[PBEsol] 4H-cadmium iodide (remark: doubtful: it includes the strain energy of another functional's geometry): energy relative to the R-3m structure = -0.01 meV/atom
[r2SCAN+rVV10] GeSb2Te4 (space group I-4m2) (remark: doubtful: it includes the strain energy of another functional's geometry): energy relative to the R-3m structure = -20.22 meV/atom
[PET-OMat-S (machine-learned potential)] indium(III) telluride (In2Te3) (space group #141) (remark: doubtful: it includes the strain energy of another functional's geometry): energy relative to the R-3m structure = 85.88 meV/atom
[LDA] 4H-silicon carbide (remark: doubtful: it includes the strain energy of another functional's geometry): energy relative to the R-3m structure = -649.5 meV/atom
[PET-OMat-S (machine-learned potential)] gallium(II) sulfide (GaS) (space group #194) (remark: doubtful: it includes the strain energy of another functional's geometry): energy relative to the R-3m structure = 335.8 meV/atom
[PBE] O2-type lithium cobalt oxide: energy relative to the R-3m structure = 18.56 meV/atom
[AM05] NbHfO4 (space group #65) (remark: doubtful: it includes the strain energy of another functional's geometry): energy relative to the R-3m structure = -70.11 meV/atom
[r2SCAN] Mg3ZnO4 (space group Pm-3m) (remark: doubtful: it includes the strain energy of another functional's geometry): energy relative to the R-3m structure = -2.55 meV/atom
[PBE] wurtzite GaSb (space group P63mc) (remark: doubtful: it includes the strain energy of another functional's geometry): energy relative to the R-3m structure = -316.9 meV/atom
[GFN1-xTB (tight binding)] ordered InP0.5As0.5 (space group #115): energy relative to the R-3m structure = 210.5 meV/atom
[SevenNet-0 (machine-learned potential)] calcium disilicide (CaSi2) (space group #225): energy relative to the R-3m structure = 965.5 meV/atom
[GFN1-xTB (tight binding)] bismuth selenide (Bi2Se3) (space group #71): energy relative to the R-3m structure = 243.0 meV/atom
[PET-OMAD-S (machine-learned potential)] zinc-blende Sn0.5Ge0.5: energy relative to the R-3m structure = -69.65 meV/atom
[PBEsol] tetragonal lanthanum oxyfluoride (space group #129): energy relative to the R-3m structure = -2.14 meV/atom
[PBEsol] NiAs-type titanium monosulfide (remark: doubtful: it includes the strain energy of another functional's geometry): energy relative to the R-3m structure = -100.4 meV/atom
[LDA] ScHO2 (space group #11) (remark: doubtful: it includes the strain energy of another functional's geometry): energy relative to the R-3m structure = 10.43 meV/atom